Calculated properties

[HSE] molybdenite (MoS2) (space group P6_3/mmc, no. 194), point defect Br_S: nearest-neighbour Br–Mo distance, charge state 0 = 2.58 Å, magnitude of the Br displacement from its lattice site for defect charge 0 = 0.30 Å, nearest-neighbour Br–Mo distance, charge state -1 = 2.65 Å, magnitude of the Br displacement from its lattice site for defect charge -1 = 0.32 Å
[HSE] 2H-MoSe2 (space group P63/mmc), Br on Se's site: nearest-neighbour Br–Mo distance, charge state 0 = 2.58 Å, magnitude of the Br displacement from its lattice site for defect charge 0 = 0.12 Å, nearest-neighbour Br–Mo distance, charge state -1 = 2.66 Å, magnitude of the Br displacement from its lattice site for defect charge -1 = 0.15 Å